Calculated properties

Q: What does SevenNet-0+D3(BJ) (machine-learned potential) give for monoclinic Hf2Zr3S7Se3 [Cm] (remark: without LO-TO splitting)?
A: The ω_max(Γ) is 325 cm-1.

Q: What does PBEsol give for Ta2Pt [I4/mcm] (remark: without LO-TO splitting)?
A: The ω_max(Γ) is 281 cm-1.

Q: What does SevenNet-l3i5 (machine-learned potential) give for tetragonal Ti4NbGa3 [I4/mcm] (remark: without LO-TO splitting)?
A: The ω_max(Γ) is 307 cm-1.

Q: What does SevenNet-0 (machine-learned potential) give for cubic Cr2Al3 [P4_132] (remark: without LO-TO splitting)?
A: The ω_max(Γ) is 298 cm-1.

Q: What does PBEsol give for monoclinic CdGa2SnO6 [C2/c] (remark: without LO-TO splitting)?
A: The ω_max(Γ) is 746 cm-1.

Task: estimate the SevenNet-l3i5 (machine-learned potential) result for orthorhombic Rh5CuAl6 [Immm] (remark: without LO-TO splitting).
Answer: ω_max(Γ) 338 cm-1

Q: What does PBEsol give for trigonal In2GaAs2Sb [P-3m1] (remark: without LO-TO splitting)?
A: The ω_max(Γ) is 148 cm-1.

Q: What does PET-MAD-S 1.6 (machine-learned potential) give for tetragonal ScHf4Rh5 [P4/mmm] (remark: without LO-TO splitting)?
A: The ω_max(Γ) is 242 cm-1.

Task: estimate the MACE-MPA-0+D3(BJ) (machine-learned potential) result for tetragonal K2LiScCl6 [I4/m] (remark: without LO-TO splitting).
Answer: ω_max(Γ) 304 cm-1

Q: What does PBEsol give for Cd4ZnS5 [R3m] (remark: without LO-TO splitting)?
A: The ω_max(Γ) is 323 cm-1.

Q: What does PBEsol give for rhombohedral HfTi3C2N2 [R3m] (remark: without LO-TO splitting)?
A: The ω_max(Γ) is 701 cm-1.

Q: What does r²SCAN give for MnPd3Al4 [P4/mmm] (remark: doubtful; without LO-TO splitting)?
A: The ω_max(Γ) is 321 cm-1.

Task: estimate the PBEsol result for trigonal SrZnBiH [P3m1] (remark: without LO-TO splitting).
Answer: ω_max(Γ) 1259 cm-1

Task: estimate the EAM (force field) result for trigonal CoNi3Cu2 [P3m1] (remark: without LO-TO splitting).
Answer: ω_max(Γ) 311 cm-1

Task: estimate the r²SCAN result for monoclinic ZnGa4Al5 [P2/m] (remark: without LO-TO splitting).
Answer: ω_max(Γ) 253 cm-1

Task: estimate the PET-OMat-S (machine-learned potential) result for monoclinic CaNi2In2 [C2/m] (remark: without LO-TO splitting).
Answer: ω_max(Γ) 232 cm-1

Task: estimate the PBEsol result for cubic TaNbWRu [F-43m] (remark: without LO-TO splitting).
Answer: ω_max(Γ) 208 cm-1

Q: What does rVV10 give for monoclinic GeAsSe [C2/m] (remark: without LO-TO splitting)?
A: The ω_max(Γ) is 280 cm-1.

Task: estimate the r²SCAN result for trigonal Mo2CrRuN4 [P-3m1] (remark: without LO-TO splitting).
Answer: ω_max(Γ) 602 cm-1

Task: estimate the PBEsol result for monoclinic Ba2Mg2ScBi4 [C2/m] (remark: without LO-TO splitting).
Answer: ω_max(Γ) 250 cm-1

Q: What does PBEsol give for tetragonal ScMnGe [I4/mmm] (remark: without LO-TO splitting)?
A: The ω_max(Γ) is 291 cm-1.

Task: estimate the rVV10 result for monoclinic ZrS2Br2 [C2/m] (remark: without LO-TO splitting).
Answer: ω_max(Γ) 516 cm-1

Q: What does PBEsol give for hexagonal Ca2Cu2PAs [P-6m2] (remark: without LO-TO splitting)?
A: The ω_max(Γ) is 279 cm-1.

Task: estimate the PBEsol result for tetragonal CaCo4In6 [I-42m] (remark: without LO-TO splitting).
Answer: ω_max(Γ) 294 cm-1